Zr(NMe2)4 adsorbed on bare Ir(111), coverage 0.98 per nm², intact by r2SCAN+rVV10 => shortest bond from adsorbate Zr to surface Ir 2.87 Å, shortest bond from adsorbate N to surface Ir 2.12 Å, largest Zr-N bond length change, adsorbed minus free molecule 0.323 Å, largest C-N bond length change, adsorbed minus free molecule 0.023 Å